HSE06 with spin–orbit coupling gives GaSb/Cd0.0625Mg0.9375S0.5Te0.5 on GaSb(110) (remark: this method failed a lab check: barrier for electrons) a conduction band discontinuity ΔEc (positive if higher in Cd0.0625Mg0.9375S0.5Te0.5) of 0.377 eV.

HSE06 with spin–orbit coupling gives In0.9375Ga0.0625P/Cd0.9375Mg0.0625S0.9375Te0.0625 on InP(110) (remark: this method failed a lab check: barrier for electrons) a conduction band discontinuity ΔEc (positive if higher in Cd0.9375Mg0.0625S0.9375Te0.0625) of -0.116 eV.

HSE06 with spin–orbit coupling predicts that Si0.625Ge0.375/Ge on Si0.25Ge0.75(110) has a conduction band discontinuity ΔEc (positive if higher in Ge) of 0.202 eV, a valence band discontinuity ΔEv (positive if higher in Si0.625Ge0.375) of -0.495 eV, a theoretical band gap of Si0.625Ge0.375 of 0.939 eV and a theoretical band gap of Ge of 0.646 eV.

HSE06 with spin–orbit coupling gives the Ga0.6875In0.3125P/GaP0.4375As0.5625 heterojunction, coherently strained to (001)-oriented GaAs a conduction band discontinuity ΔEc (positive if higher in GaP0.4375As0.5625) of -0.020 eV, a valence band discontinuity ΔEv (positive if higher in Ga0.6875In0.3125P) of -0.268 eV, a theoretical band gap of Ga0.6875In0.3125P of 1.960 eV and a theoretical band gap of GaP0.4375As0.5625 of 1.672 eV.